Simulation summary

Calculations on Zn substituting for Al (3-fold site) in Ba2Sr3Al5Sn (P-6m2) (1 in 20) with DFT-r2SCAN (remark: doubtful) yield a mean density of states in a window of roughly ±0.4 eV centred on EF of 0.344 states/eV per atom.
Calculations on a substitutional indium impurity at the silicon site in tetragonal CdLi2SiS4 (I-4) (substitution level 1/4) with DFT-HSE06 yield a computed largest energy gap near the Fermi level of 4.035 eV and a computed energy separation between the highest filled and lowest empty states of 0.000 eV. Experimentally, undoped CdLi2SiS4 (orthorhombic, Pmn21) has a band gap of 3.76 eV.
Calculations on a substitutional bismuth impurity at the antimony site in orthorhombic Y3SbO7 (Cmcm) (substitution level 1/4) with RS-DDH yield a computed largest energy gap near the Fermi level of 4.431 eV and a computed energy separation between the highest filled and lowest empty states of 4.431 eV.
With DFT-HSE06, we obtain for monoclinic InMg6Ba2 (C2/m) a computed band gap of 0.0 eV.
Calculations on tetragonal Pt8Ta (I4/mmm) with PET-MAD-S 1.6 (machine-learned potential) yield an E_form of -0.4 eV atom⁻¹.
With DFT-PBEsol, we obtain for tetragonal Ni6MnTa (P4/mmm) a mean density of states in a window of roughly ±0.4 eV centred on EF of 0.569 states/eV per atom, a spin polarization near the Fermi level of 24.69 % and a highest spin magnetic moment among all atomic sites of 3.417 μ_B.
With rev-vdW-DF2, we obtain for the (110) surface of BaSiF6 (Fm-3m) (15.1 Å film) a VBM depth below vacuum of 7.4 eV.
Calculations on the neutral sulfur vacancy (site 2 of 2) in rhombohedral Zn5S2SeTe2 (R3m) (40-atom cell, chemical potentials of the pure elements) with DFT-PBEsol yield a formation energy of 3.7 eV.
With HISS, we obtain for the (100) surface of tetragonal Sn2CuPdLa (P4/nmm) (t_film = 9.0 Å) a mean density of states in a window of roughly ±0.2 eV centred on EF of 0.495 states/eV per atom.
Calculations on a (010)-cut slab of CuPdSr3 (roughly 8 angstroms thick, using the ordered phase's crystallographic axes, outermost strontium atoms replaced by calcium) with DFT-r2SCAN yield an electron work function of 2.9 eV.
With DFT-PBEsol, we obtain for a sheet of NbSn2S6 (R-3) (1 layer) (remark: doubtful: the cells may differ in a second way, such as a distortion that only some of them made, so their differences needn't come from the stated change) an electron work function of 6.1 eV.
With DFT-PBEsol, we obtain for the neutral cadmium vacancy in orthorhombic Bi2CdBa2 (Cmc21) (30-atom cell, chemical potentials of the pure elements) a formation energy of 1.6 eV.
Calculations on Nb6WPd (I4/mmm) with HSE12 yield a mean density of states in a window of roughly ±0.2 eV centred on EF of 0.526 states/eV per atom.
With SevenNet-l3i5 (machine-learned potential), we obtain for the (010) surface of monoclinic CdPb3SeTe3 (Cm) (t_film = 11.0 Å) a surface energy γ of 0.3 J m⁻².
Calculations on tetragonal Ni4TiP2 (P42/mnm) with PET-OMat-S (machine-learned potential) yield a volume of 12 Å3/atom.
With DFT-r2SCAN, we obtain for Ni substituting for Co in CoPtPdCu (P4mm) (1 in 8) (remark: doubtful) a cell spin magnetic moment of 20.39 μ_B.
With DFT-HSE06, we obtain for the (11-20) surface of hexagonal InTi2 (P63/mmc) (t_film = 7.0 Å) a computed band gap of 0.0 eV.
With PET-OMat-S (machine-learned potential), we obtain for the (101) surface of Hf4NiSi (P4/mcc) (8.0 Å film) a surface energy γ of 1.9 J m⁻².
With r2SCAN+rVV10, we obtain for triclinic NbTaSe8ICl (P1) a computed band gap of 0.0 eV.
Calculations on the (11-20) surface of trigonal Ti2HfC2N (P3m1) (t_film = 9.3 Å) with DFT-r2SCAN yield an electron work function of 3.5 eV.
Calculations on a neutral lithium-on-bromine antisite defect in trigonal PdLi2Br6 (P-31m) (calculated in a cell of 27 atoms) with GW (G0W0@r2SCAN) (remark: doubtful) yield a computed largest energy gap near the Fermi level of 1.715 eV.
With DFT-r2SCAN, we obtain for a substitutional yttrium impurity at the barium site in cubic Ir3Ba2O9 (I23) (substitution level 1/4) a lattice constant a of 9.389 Å, a mean dopant–neighbour distance over the 9 closest atoms of 2.654 Å and a change in cell volume per atom of -2.820 %.
Calculations on the (11-20) surface of rhombohedral CdMgSe2 (R-3m) (t_film = 7.9 Å) with LAK yield a VBM depth below vacuum of 5.4 eV.
With vdW-DF2, we obtain for the neutral silicon vacancy (next to 5 Ni, 2 Ru and 6 Si) in rhombohedral Ni3RuSi4 (R3) (32-atom cell, chemical potentials of the pure elements) (remark: doubtful: it includes the strain energy of another functional's geometry) a formation energy of -1.3 eV.
Calculations on a 2D form of rhombohedral Sn2HfSe6 (R-3) (2L) with rVV10 yield a computed band gap of 0.3 eV.
With DFT-HSE06, we obtain for the (100) surface of Sc2Se2Te (Immm) (3.9 Å film) a VBM depth below vacuum of 5.9 eV.
With rVV10, we obtain for monoclinic CoSeCl (C2/m) (remark: doubtful: it relaxed to a cell whose proportions differ from the given one's by over 8%) a computed band gap of 0.5 eV.
Calculations on the (100) surface of monoclinic In2ZnAg4 (C2/m) (t_film = 11.9 Å) with DFT-HSE06 (remark: doubtful) yield a mean density of states in a window of roughly ±0.2 eV centred on EF of 0.357 states/eV per atom.
Calculations on a 2D form of monoclinic MoNbS2Se2 (Cm) (1-layer slab) with rVV10 yield an E_form of -0.8 eV atom⁻¹.
Calculations on tetragonal Hg2GeSiP4 (I-4) with DFT-HSE06 yield a computed largest energy gap near the Fermi level of 1.440 eV and a computed energy separation between the highest filled and lowest empty states of 1.440 eV.
Calculations on F substituting for O (site 2 of 4) in SiO2 (Pmma) (1 in 24) with DFT-HSE06 (remark: doubtful: the cell's symmetry or starting geometry may have kept it from a lower structure) yield a computed largest energy gap near the Fermi level of 3.484 eV, a computed energy separation between the highest filled and lowest empty states of 2.653 eV and a highest spin magnetic moment among all atomic sites of 0.135 μ_B. Measurements on undoped SiO2 (amorphous, fused silica) find a band gap of 9.0 eV (298 K).
With HSE06+D3(BJ), we obtain for a sheet of Zr3TiTe8 (R-3m) (2 layers) a computed band gap of 0.0 eV.